Simulation summary

trigonal TaTi2SiC4 (space group P3m1), ε_biax = -3% in the (10-10) plane by r2SCAN+rVV10 -> density of states N(E) averaged over approximately EF ± 0.2 eV 0.246 states/eV per atom, energy difference ΔE with respect to the unstrained lattice 23.98 meV/atom, mean in-plane normal stress in the tension-positive convention -10.23 GPa
Ti2Bi (space group I4/mmm), at 6 GPa by DFT-PBEsol -> density of states N(E) averaged over approximately EF ± 0.2 eV 1.109 states/eV per atom